DFT results

- LaGa(PO4)2 (P-3): r2SCAN meta-GGA bulk over shear modulus 1.28, longitudinal sound speed 5.72 km/s, transverse sound speed 3.54 km/s, mean sound speed 3.90 km/s, Debye temperature 510 K, minimum lattice thermal conductivity 1.4 W/(m K)
- La$_{3}$Si$_{2}$O$_{7}$Cl$_{3}$ (P2$_{1}$, No. 4): r2SCAN meta-GGA bulk over shear modulus 1.91, longitudinal sound speed 5.56 km/s, transverse sound speed 3.09 km/s, mean sound speed 3.44 km/s, Debye temperature 403 K, minimum lattice thermal conductivity 1.0 W/(m K)
- U$_{2}$IrC$_{2}$ (I4/mmm, No. 139): r2SCAN meta-GGA (remark: metallic, and in good metals electrons carry most of the heat) bulk over shear modulus 2.99, longitudinal sound speed 4.16 km/s, transverse sound speed 2.00 km/s, mean sound speed 2.25 km/s, Debye temperature 270 K, minimum lattice thermal conductivity 0.74 W/(m K)
- LaAgSi$_{2}$ (Cmcm, No. 63): r2SCAN meta-GGA (remark: metallic, and in good metals electrons carry most of the heat) bulk over shear modulus 1.61, longitudinal sound speed 5.25 km/s, transverse sound speed 3.06 km/s, mean sound speed 3.39 km/s, Debye temperature 369 K, minimum lattice thermal conductivity 0.85 W/(m K)
- AuSnAs (C2, No. 5): r2SCAN+rVV10 bulk over shear modulus 2.13, longitudinal sound speed 3.38 km/s, transverse sound speed 1.82 km/s, mean sound speed 2.03 km/s, Debye temperature 208 K, minimum lattice thermal conductivity 0.46 W/(m K)
- ErPt$_{2}$ Laves phase: r2SCAN meta-GGA (remark: metallic, and in good metals electrons carry most of the heat) bulk over shear modulus 2.27, longitudinal sound speed 4.18 km/s, transverse sound speed 2.20 km/s, mean sound speed 2.46 km/s, Debye temperature 278 K, minimum lattice thermal conductivity 0.69 W/(m K)
- AuBrF$_{6}$ (P2$_{1}$, No. 4): r2SCAN+rVV10 bulk over shear modulus 2.34, longitudinal sound speed 2.26 km/s, transverse sound speed 1.18 km/s, mean sound speed 1.32 km/s, Debye temperature 159 K, minimum lattice thermal conductivity 0.42 W/(m K)
- LiTb$_{5}$Sn$_{3}$ (P6$_{3}$/mcm, No. 193): r2SCAN meta-GGA (remark: metallic, and in good metals electrons carry most of the heat) bulk over shear modulus 1.78, longitudinal sound speed 3.68 km/s, transverse sound speed 2.09 km/s, mean sound speed 2.32 km/s, Debye temperature 231 K, minimum lattice thermal conductivity 0.49 W/(m K)